## near-interface As dangling bond back-bonded to one Al, one Ga and one In in Al2O3/As-terminated In0.5Ga0.5As(001), 1.1 Å into the In0.5Ga0.5As from interface 1, the upper As-terminated (001) face of In0.5Ga0.5As against Al2O3, total charge 0, reaction: As-H + H2O → As-OH + H2
r²SCAN results
remark: one path at one site in one model; an end point may not be fully relaxed; may include a change elsewhere in the stack; the path dips below its end; not checked against measurements
ΔE = E_final − E_initial: 1.18 eV